Computed values

Crystal	Symmetry	System	Theory	Remark	Formation enthalpy [eV]
Ni₈Al	I4/mmm, #139	neutral Ni monovacancy (next to 1 Al and 11 Ni), 27-atom host supercell, Ni-rich regime	r2SCAN meta-GGA	-	1.76
Hf₆PdIn₂	P6̄2m, #189	neutral interstitial H, 27 atoms per supercell, pure elements as reference	DFT (PBEsol)	-	-0.88
Ta2AgAl3	P63/mmc	neutral Ag-on-Ta antisite, 36-atom cell, from the pure elements	r2SCAN-L	doubtful: it includes the strain energy of another functional's geometry	2.13
CaFeSn₃	I4mm, #107	neutral Sn monovacancy (2-fold site), 25 atoms per supercell, pure elements as reference	DFT (PBEsol)	-	0.95